Calculated properties

LDA gives tetragonal ZrGeO₄ (P4/nbm) (remark: doubtful: it includes the strain energy of another functional's geometry) a ΔH_mix relative to GeO₂ (Pbcn) and ZrO₂ (Pbcn) of -32.03 meV atom⁻¹.